Mg3ZnO4 (C2/m), +0.5% biaxial strain in the (001) plane / PET-OMat-S (machine-learned potential) (remark: without LO-TO splitting) / highest Γ-point phonon frequency: 535 cm^-1
monoclinic As2GaN3 (#6) / PBEsol / mean bond length between the As site and its 4 nearest neighbours: 2.164 angstrom
HfSi3O8 (Fmm2) / PBEsol / ρ: 2.646 g/cm^3 / average distance from each atom to its closest neighbor: 1.642 angstrom / a: 5.462 angstrom / b lattice parameter: 12.96 angstrom / lattice constant c: 13.86 angstrom / mean bond length between the Hf site and its 4 nearest neighbours: 1.918 angstrom
trigonal MoSnS2Se2 (#156) / rev-vdW-DF2 / formation energy per atom: -0.40 eV/atom
tetragonal Ce3HfO8 (#123) / r2SCAN / volume per atom: 12.7 Å3/atom
trigonal Cd2Zn2S3Te (#156) / MACE-MPA-0 (machine-learned potential) / Hill shear modulus: 15.80 GPa / Young's modulus (Voigt–Reuss–Hill average): 42.57 GPa / C11: 64.80 GPa / C12: 33.81 GPa / C13: 33.01 GPa / C33: 94.18 GPa
orthorhombic AlB3As4 (#44), at 3 GPa / r²SCAN+D3(BJ) (remark: doubtful: the average over energy may be far from the value at the Fermi level itself, and can even change the other way) / electronic density of states near the Fermi level (within about 0.4 eV): 0.139 states/eV per atom
rhombohedral Fe2Co2Ni (#160) / SevenNet-0 (machine-learned potential) / C44: 44.14 GPa
tetragonal K2BaGeO4 (#82) / PBEsol (remark: doubtful) / lattice constant c: 9.188 angstrom
tetragonal YLuV2O8 (#119), (001) plane strained biaxially by +3%, remaining dimensions unchanged / PET-OMAD-S+D3(BJ) (machine-learned potential) / strain energy: 18.69 meV/atom / average of the two in-plane principal stresses (tension taken as positive): 7.111 GPa
orthorhombic CoAg2Cu (#25) / WC (remark: doubtful: it includes the strain energy of another functional's geometry) / formation energy per atom: 0.33 eV/atom
trigonal RuCoNiSi6 (#156), at 15 GPa / r²SCAN+rVV10 / electronic density of states near the Fermi level (within about 0.2 eV): 0.291 states/eV per atom
hexagonal NbMoN2 (#187) / PET-MAD-S 1.6 (machine-learned potential) / Hill shear modulus: 134.7 GPa / Young's modulus (Voigt–Reuss–Hill average): 345.5 GPa / C11: 421.0 GPa / C12: 202.6 GPa / C13: 154.5 GPa / C33: 517.4 GPa
Zn2SSe (P-4m2), +3% biaxial strain in the (001) plane, other dimensions held / PBE / average distance from each atom to its closest neighbor: 2.450 angstrom / min. Se–1NN distance: 2.511 angstrom / largest Se–ligand distance in the first coordination shell: 2.511 angstrom
hexagonal NbSiC2 (#186) / LDA (remark: without LO-TO splitting) / highest Γ-point phonon frequency: 718 cm^-1
orthorhombic Ca2SrTi3O9 (#38) / mBJ / directionally averaged hole effective mass (harmonic mean): 1.401 mₑ
monoclinic TaMoW2 (#10) / PBEsol / lowest optical-branch frequency at the BZ center (negative for an imaginary mode): 145.9 cm^-1
monoclinic NiCuAl2 (#10) / r2SCAN / electronic density of states near the Fermi level (within about 0.2 eV): 0.339 states/eV per atom / average v_F: 7.100 10⁵ m/s
In2GaAlO6 (R3) / SevenNet-0+D3(BJ) (machine-learned potential) / C44: 65.89 GPa / Poisson's ratio (Hill): 0.327 / longitudinal sound speed in the polycrystalline material: 6.629 km/s / polycrystalline shear wave velocity: 3.361 km/s / Debye temperature Θ_D from the average sound velocity: 503.3 K
monoclinic CuAl3 (#12), uniaxially strained by -1.2% along [100] / PBEsol / largest Cu–ligand distance in the first coordination shell: 2.809 angstrom / average Poisson strain: 0.491 %
cubic NiFe2 (#225) / PET-OMat-S (machine-learned potential) / Hill shear modulus: 2.00 GPa / Young's modulus (Voigt–Reuss–Hill average): 5.96 GPa / C11: 125.1 GPa / C12: 119.1 GPa / C44: 1.51 GPa
TiIr3O8 (P2/m), +3% uniaxial strain along [001] / LDA / electronic density of states near the Fermi level (within about 0.4 eV): 0.399 states/eV per atom / strain energy: 2.760 meV/atom / uniaxial tensile stress (negative in compression): 3.057 GPa
AlYO3 (P3m1) / r2SCAN / calculated energy band gap: 3.51 eV
hexagonal GeMn3CoO7 (#173) / PBE+U / a: 8.029 angstrom / lattice constant c: 4.943 angstrom
trigonal NiCoIn (#156) / LDA / formation energy per atom: 0.05 eV/atom
TaNb3C3 (R3m), +1.5% biaxial strain in the (0001) plane, other dimensions held / PBEsol / electronic density of states near the Fermi level (within about 0.2 eV): 0.377 states/eV per atom
BaCaPd4Bi4 (I4/mmm) / PET-OMAD-S (machine-learned potential) / Hill shear modulus: 17.07 GPa / Young's modulus (Voigt–Reuss–Hill average): 46.71 GPa / C11: 74.77 GPa / C12: 44.12 GPa / C13: 53.54 GPa / C33: 85.57 GPa
ZrSnS4 (P2/m), -2% uniaxial strain along [001] / HSE06 / calculated energy band gap: 0.70 eV
orthorhombic Y2ScInN4 (#67) / rSCAN (remark: doubtful: it includes the strain energy of another functional's geometry) / total energy with respect to the I-4m2-ordered phase: -2.579 meV/atom
Sc2TiSiO7 (Cm), -0.5% uniaxial strain along [100] / PBEsol (remark: doubtful) / directionally averaged hole effective mass (harmonic mean): 4.535 mₑ
trigonal Cd5HgTe6 (#156) / PBE / volume per atom: 36.5 Å3/atom
trigonal MgCd2Co3O6 (#156) / PBE / ρ: 5.360 g/cm^3 / average distance from each atom to its closest neighbor: 2.003 angstrom / a: 3.347 angstrom / lattice constant c: 16.67 angstrom / mean bond length between the Co site and its 4 nearest neighbours: 1.998 angstrom